First-principles data

With r2SCAN+rVV10, we obtain for a shorted capacitor of polar (Pca21) Hf0.5Zr0.5O2 (001) between N-ended TiN(111) electrodes (8 cation planes thick, ordered alloy, rock-salt TiN strained to fit the film, abrupt single-domain model, polarization counted from cubic fluorite, with 1 O removed for each outermost cation at its top interface, polarized away from the top interface, planes counted from the interface that the polarization points away from) (remark: not checked against measurements) an average Bader charge of the cations in cation plane 7 of 2.67 e and an average Bader charge of the cations in cation plane 8 of 2.59 e.